Computed values

r²SCAN+rVV10 run on Rb2Sc2NpS6 (C2/m) finished: nearest-neighbour Sc–S distance = 2.61 angstrom, nearest-neighbour Np–S distance = 2.69 angstrom, nearest-neighbour Rb–S distance = 3.27 angstrom
r2SCAN meta-GGA run on Nb3Ru (Fm-3m, No. 225), 99Ru Mössbauer resonance finished: Ru isomer shift δ (vs. Ru metal) = 0.08 mm/s, quadrupole coupling eQV_zz at the Ru site = 0.00 mm/s
r2SCAN meta-GGA run on Cs3RbTc2O8 (C2/m) finished: average volume per atom = 22.3 Å3/atom
r2SCAN meta-GGA run on indium beta-alumina (InAl11O17) finished: Pugh ratio (K/G) = 2.01, P-wave velocity V_P = 8.79 km s⁻¹, shear sound velocity = 4.80 km s⁻¹, mean acoustic wave velocity = 5.36 km s⁻¹, Θ_D = 724 K, minimal lattice thermal conductivity (k_min) = 2.1 W m⁻¹ K⁻¹
r²SCAN+rVV10 run on Ca2RuGa (R3m, No. 160) finished: density ρ = 3.76 g/cm3
r²SCAN+SOC run on Rb2AgNp3O12 (R-3m) finished: electronic band gap at the r2SCAN+SOC level = 0.63 eV
r2SCAN meta-GGA run on Y6Co2Ru (Immm, No. 71) finished: yttrium 4d occupation number per atom = 2.1, yttrium 4d band centre (filled states only, Fermi level at zero) = -1.47 eV, cobalt 3d occupation number per atom = 7.9, cobalt 3d band centre (filled states only, Fermi level at zero) = -1.62 eV, ruthenium 4d occupation number per atom = 7.5, ruthenium 4d band centre (filled states only, Fermi level at zero) = -1.58 eV
r²SCAN+SOC run on Rb4K2BiSb (P-6m2, No. 187) finished: valence-band spin splitting Δ_v = 0.00 meV, energy separation of the spin-split conduction bands = 0.00 meV
r2SCAN meta-GGA run on Ag4P2S7 (C2/c, No. 15) finished: average atomic basin volume of silver from Bader analysis = 20.9 Å3, average atomic basin volume of phosphorus from Bader analysis = 10.8 Å3, average atomic basin volume of sulfur from Bader analysis = 24.6 Å3
r2SCAN meta-GGA run on V6CoRu5 (Immm, No. 71) finished: nearest-neighbour V–Co distance = 2.54 angstrom, nearest-neighbour V–Ru distance = 2.56 angstrom
r2SCAN meta-GGA run on TaNiPd2 (I4/mmm, No. 139) finished: unscreened plasma energy of the conduction electrons = 4.28 eV, lowest principal unscreened plasma frequency = 4.01 eV, ħω of the lowest plasmon = 9.91 eV, solar-weighted absorptance of an optically thick sample = 45 %, daylight transmission at 10 nm thickness = 13 %, hyperbolic bandwidth = 0.00 eV
r2SCAN meta-GGA run on Ta4SiC2P (P-6m2, No. 187) finished: product of resistivity and electron mean free path along the least favourable axis = 18.6 ×10⁻¹⁶ Ω m²
r²SCAN+rVV10 run on C16H24CdN8O8 (P-1, No. 2) finished: average atomic basin volume of cadmium from Bader analysis = 15.7 Å3, average atomic basin volume of carbon from Bader analysis = 8.6 Å3, average atomic basin volume of oxygen from Bader analysis = 18.1 Å3, average atomic basin volume of nitrogen from Bader analysis = 14.3 Å3, average atomic basin volume of hydrogen from Bader analysis = 4.1 Å3
r2SCAN meta-GGA run on La3Pt7Ag2 (R-3m) finished: NN Pt–Pt separation = 2.72 angstrom, nearest-neighbour Pt–Ag distance = 2.78 angstrom, nearest-neighbour La–Pt distance = 3.12 angstrom, nearest-neighbour La–Ag distance = 3.19 angstrom
r2SCAN meta-GGA run on Ag2ZrSe2S (C2/m, No. 12) (remark: elastically unstable) finished: elastic modulus c44 = 2.8 GPa, elastic modulus c55 = 26.1 GPa, elastic modulus c66 = 1.7 GPa, elastic modulus c15 = 12.5 GPa, elastic modulus c25 = 10.5 GPa, elastic modulus c35 = 15.4 GPa
r2SCAN meta-GGA run on La4Mg3Ga (P4/mmm, No. 123) (remark: metallic, and in good metals electrons carry most of the heat) finished: Pugh ratio (K/G) = 2.01, P-wave velocity V_P = 3.59 km s⁻¹, shear sound velocity = 1.96 km s⁻¹, mean acoustic wave velocity = 2.19 km s⁻¹, Θ_D = 209 K, minimal lattice thermal conductivity (k_min) = 0.43 W m⁻¹ K⁻¹
r2SCAN meta-GGA run on Co3Ge (P63/mmc) finished: cobalt 3d occupation number per atom = 7.8, cobalt 3d band centre (filled states only, Fermi level at zero) = -2.50 eV, germanium 4s occupation number per atom = 1.5, germanium 4s band centre (filled states only, Fermi level at zero) = -10.16 eV, germanium 4p occupation number per atom = 3.2, germanium 4p band centre (filled states only, Fermi level at zero) = -4.93 eV
HSE06 hybrid DFT run on UIBrF (R3m, No. 160) finished: calculated E_g = 2.17 eV
r2SCAN meta-GGA run on Lu6Ni2Ga (Immm, No. 71) finished: lutetium 5d occupation number per atom = 2.1, lutetium 5d band centre (filled states only, Fermi level at zero) = -1.82 eV, lutetium 4f occupation number per atom = 14, lutetium 4f band centre (filled states only, Fermi level at zero) = -4.96 eV, nickel 3d occupation number per atom = 8.8, nickel 3d band centre (filled states only, Fermi level at zero) = -2.21 eV
r2SCAN meta-GGA run on Pt3CuZn2 (P4/mmm, No. 123) finished: mean ε2 over 800–2500 nm (interband only, no Drude term) = 18
r2SCAN meta-GGA run on Ta5Co (Cmmm, No. 65) finished: average QTAIM charge of Ta = 0.17 e, average QTAIM charge of Co = -0.84 e
r2SCAN meta-GGA run on TaMn2Pd9 (P4/mmm, No. 123) finished: average volume per atom = 15.0 Å3/atom
HSE06 hybrid DFT run on Ba(BrO3)2 (Fdd2) finished: calculated minimum direct band gap = 6.28 eV, calculated band gap in the presence of spin-orbit coupling = 6.12 eV
HSE06 hybrid DFT run on Eu2ClF3 (P-4m2) finished: calculated minimum direct band gap = 2.86 eV
r²SCAN+rVV10 run on C26H22N6 (P-1, No. 2) finished: electron effective mass m* = 10.00 mₑ
r²SCAN+rVV10 run on RbBSe3 (P21/c, No. 14) finished: K_0 = 19 GPa
r2SCAN meta-GGA run on Pd5In2Ga (Pbam) finished: DOS at E_F = 0.38 per eV per atom
r²SCAN+rVV10 run on BaGdAgTe2Se (Cmcm, No. 63) finished: centre of gravity of the occupied Se 4p states with respect to the top of the valence band = -2.73 eV
r²SCAN shifted to the HSE06 gap run on BaInIO6 (P312, No. 149) finished: refractive index extrapolated to infinite wavelength = 1.79, high-frequency dielectric constant = 3.19, refractive index at 589 nm = 1.81, birefringence in the long-wavelength limit = 0.026, birefringence value (Δn) at λ = 589 nm = 0.028, constringence = 42
r²SCAN+rVV10 run on Ag2Mg3I8 (C2/m, No. 12) finished: nearest-neighbour Ag–I distance = 2.74 angstrom, nearest-neighbour Mg–I distance = 2.90 angstrom
r2SCAN meta-GGA run on SrAu3Al4 (P4/mmm) finished: plasma frequency ω_p = 6.07 eV, √⟨v_F²⟩ = 8.71 ×10⁵ m/s, ρ_0λ product = 12.2 ×10⁻¹⁶ Ω m², lowest plasma frequency ω_p = 4.57 eV, maximum plasma frequency = 6.70 eV, figure of merit ρλ along the optimal transport axis = 9.94 ×10⁻¹⁶ Ω m²
r²SCAN+rVV10 run on In2Ge3Br8 (C2/m) finished: ΔE_hull = 175 meV per atom, cohesive energy = 2.83 eV/atom, density ρ = 4.23 g/cm3